First-principles data

Crystal; Space group; measured; Functional; Incompressibility [GPa]
W2MoAl8; C2/m; -; r2SCAN; 160
CaY2Te4; P2/m; -; r2SCAN+rVV10; 37
rock-salt PbSe; Fm-3m; bulk modulus = 54 GPa (cubic, from elastic constants); r2SCAN+rVV10; 55
RbNbO(P2O7); P21/c; -; r2SCAN; 34
Ca3Ag3SbAs2; P-62m; -; r2SCAN; 64
SrNi(CN)4·5H2O; C2/m; -; r2SCAN+rVV10; 26
CaLaAl3O7; P2_1; -; r2SCAN; 119
ZnSn2F6; P2_1/c; -; r2SCAN; 11
Y2RuIrGe2; Pmc21; -; r2SCAN; 137
BaNi2Bi2; C2/m; -; r2SCAN; 56
Sr2HoNbO6; P2_1/c; -; r2SCAN; 151
LaYAgAu; F-43m; -; r2SCAN; 73